Computed values

When HgBe4Te2Se2 (P3m1) (temperature: 300) is calculated with r²SCAN, the lattice thermal conductivity along [001] at 300 K obtained by solving the BTE with r2SCAN force constants is 3.76 W/mK.
When NaSrP (P-62m) is calculated with r2SCAN+rVV10, the crystal density is 3.13 g cm⁻³, the decomposition energy ΔE_d (compound minus competing phases) is -85 meV/atom and the cohesive energy is 3.21 eV atom⁻¹.
We ran HSE on Li3LaTi2Nb2O12 (R3) (remark: without LO-TO splitting) and found that its highest Γ-point phonon frequency is 869 1/cm.
When Bi2In3Sb4S12Cl3 (C2/m) is calculated with r2SCAN+rVV10, the modulus of elasticity in shear is 24 GPa and the elastic modulus (E) is 60 GPa.
We ran r2SCAN+rVV10 on HfTe2O8 (P2_1) and found that its ΔE_f is -1.75 eV atom⁻¹.
When BaThTe3 (Pnma) is calculated with r2SCANh, the calculated minimum direct energy gap is 1.47 eV, the crystal density is 6.40 g cm⁻³ and the decomposition energy ΔE_d (compound minus competing phases) is 8 meV/atom.
When beta-trigermanium tetranitride is calculated with r²SCAN, the maximum directional lattice thermal conductivity at 300 K from the Boltzmann transport equation with r2SCAN is 104.31 W/mK.
We ran r2SCAN+rVV10 on Sr4SiBi4 (P-43n) and found that its modulus of elasticity in shear is 20 GPa and its elastic modulus (E) is 51 GPa.
When Hf4Be2GeSiTe2 (Imm2) is calculated with r2SCAN+rVV10, the magnetic moment is 0.00 Bohr magnetons per atom.
When Sr4Be6AlSi (P-6m2) is calculated with r2SCAN+rVV10, the calculated electronic band gap is 0.00 eV.
When the (331) surface plane of full-Heusler Co2MnAl is calculated with r²SCAN, the workfunction is 4.44 eV.
When Y2Ta3Ge4 (P2_1/c) is calculated with r²SCAN, the compression modulus is 145 GPa.
When Pb2BiCu3O7 (Pmmm) is calculated with r²SCAN, the crystal density is 9.06 g cm⁻³, the decomposition energy ΔE_d (compound minus competing phases) is 152 meV/atom, the cohesive energy is 3.90 eV atom⁻¹ and the total DOS at the Fermi energy is 0.33 per eV per atom.
We ran r2SCAN+U on CuPdO2 (I4_122) (temperature: 300) (remark: without scattering by spins) and found that its r2SCAN+U Boltzmann-transport lattice thermal conductivity κ_l along the highest-κ direction at 300 K is 61.91 W/mK, its directionally averaged isotopically pure lattice thermal conductivity κ_lat at 300 K from the Boltzmann transport equation with r²SCAN+U is 64.62 W/mK, its a-axis lattice thermal conductivity κ_lat at 300 K (r2SCAN+U, phonon BTE) is 61.91 W/mK, its lattice thermal conductivity along the b axis at 300 K (BTE, r2SCAN+U) is 61.91 W/mK and its κ_L along c at 300 K (r2SCAN+U, phonon BTE) is 58.29 W/mK.
When ternary skutterudite Ge3Ir2Se3 (R-3) is calculated with DD-RSH-CAM with spin-orbit coupling, the calculated electronic band gap is 1.29 eV.
We ran Boltzmann equation in PET-MAD, on a structure that the potential relaxed and DFT didn't on BaPbAl4O8 (Pm) (temperature: 300) and found that its average κ_L at 300 K (MLIP, BTE) is 1.56 W/mK, its BTE-calculated κ_latt in the direction of easiest heat flow at 300 K (ML interatomic potential) is 1.90 W/mK, its LTC in the most thermally resistive direction at 300 K from the phonon Boltzmann equation with MLIP force constants is 1.26 W/mK, its max-to-min anisotropy ratio of the phonon thermal conductivity at 300 K from BTE calculations with a machine-learned force field is 1.51, its isotropic average of κ_l at 300 K in the absence of isotopic disorder (MLFF-based Boltzmann transport calculation) is 1.56 W/mK and its average phonon linewidth as a percentage of frequency at 300 K from a BTE calculation with a machine learning potential (MLP) is 4.29 %.